Calculated properties

| Formula | Symmetry | System | Method | Theoretical bandgap [eV] |
|---|---|---|---|---|
| RbIn₂TlSe₄ | #187 | (101̄0)-plane biaxial strain: +1% | DFT-HSE06 | 1.37 |
| HfTiMoNi | #99 | with the lattice vectors of HfTiMoPd | DFT (LDA) | 0.00 |